When an N DB with three Ga back bonds near the HfO2/(0001) GaN interface (1.2 Å into the GaN from interface 2, the N face, (000-1), of GaN against HfO2, total charge +1, reaction: among the atoms of N-H + H on an anion, a step that breaks N-H and O-H and forms N-H and O-H) is calculated with r²SCAN (remark: one path at one site in one model; not checked against measurements), the energy of reaction (final minus initial state) is 0.00 eV.
We ran r²SCAN + T-matrix on a Ga substitutional on Zr in monoclinic ZrO2 (P2_1/c, No. 14) (q = -1) (remark: not checked against measurements; the defect's scattering is probably a little low; a charged defect's resonance can depend on the cell's size; the host's anharmonic force constants fit less well than usual) and found that its lowest frequency of resonant phonon scattering, identified from phase shifts, sharp or broad is 6.6 THz.
We ran GGA-PBEsol on diffusion of the pair of substitutional Mo and a vacancy on Ti sites along the (131) twin boundary in C54 TiSi2 (a, b, c in order of increasing length) (remark: not checked against measurements) and found that its segregation energy relative to the same defect in bulk TiSi2 (negative = favourable) is -1.05 eV.
When the reaction CuI* + Al* → AlI* + Cu* on Al-terminated θ-CuAl2(001) precovered with 15.7 Al per nm² (1.46 nm² cell) is calculated with harmonic transition-state theory on RPBE//rev-vdW-DF2 (remark: the surface itself rearranges; it may split as it lands; the barrier may be too low, as DFT didn't follow the whole path; DFT didn't follow the whole path), the log10(kf/s⁻¹) at 200 °C, per site at unit coverages is 7.1, the log10(kf/s⁻¹) at 300 °C, per site at unit coverages is 8.1 and the log10(kf/s⁻¹) at 400 °C, per site at unit coverages is 8.7.
When gaseous SiEt3Cl (name: chlorotriethylsilane) is calculated with binary-encounter-Bethe (BEB) theory on G0W0 levels//ωB97X-D3(BJ) (remark: not checked against measurements), the total electron-impact ionization cross section at 100 eV is 24.0 Å², the total electron-impact ionization cross section at 200 eV is 18.6 Å², the total electron-impact ionization cross section at 500 eV is 10.7 Å² and the total electron-impact ionization cross section at 1000 eV is 6.41 Å².
When cyclo[C(CH3)(O)CHCHCHCH]* → (MeCp)* + O* on the Rh(100) surface is calculated with r²SCAN+rVV10//rev-vdW-DF2 (remark: the same calculation in rev-vdW-DF2 missed its lab check), the ETS − EIS, with the adsorbed reactant as initial state is 0.76 eV.
When the Zn–Mg complex (Zn_Al–Mg_Al) in 2H-AlN (charge -1, spin 1/2, about Cs symmetry, nucleus: Al with 4 N at 1.86 to 1.90 Å, 1.86 Å from the atom with the most spin, mean of 2 alike) is calculated with HSE (remark: the isotropic part lacks core polarization), the ²⁷Al isotropic hyperfine coupling constant is -24.5 MHz and the ²⁷Al anisotropic hyperfine constant b (A∥ = a + 2b) is 0.70 MHz.
We ran r²SCAN-D4/SMD//B3LYP-D4 on the Si(NHSiH3)2(NH2)-NHSiH3 + H3O⁺ acid hydrolysis reaction in water (Si–N cleavage, silicon nitride cluster model) (3 added explicit waters, c(etchant) = 1 mol/L, along the associative path) (remark: this method missed its lab check; in ωB97M-V/SMD it lies below a neighboring minimum, so is no barrier from that side) and found that its G_rel of the 3rd TS (2 H transfers, T = 25 °C, separated reactants as reference) is 2.1 kJ mol⁻¹.